DFT results

1. In vacancy near the heterointerface of In₀.₅Ga₀.₅As grown pseudomorphically on InP(001), in InP, 6.7 Å from interface 1, bonded to 4 P atoms: HSE06 (remark: one site in one model; the defect moves or rebonds away from this site; this method missed its lab check) Fermi-contact term A_iso for In-115, atom of highest spin density, q = 0 2754.9 MHz
2. an As vacancy near the interface of pseudomorphic In0.5Al0.5As on In0.5Ga0.5As(001), 9.5 Å into the In0.5Ga0.5As from interface 2, at a site bonded to 2 Ga + 2 In: HSE06 (remark: one site in one model; this method missed its lab check) Fermi-contact term A_iso for In-115, atom of highest spin density, q = +2 397.6 MHz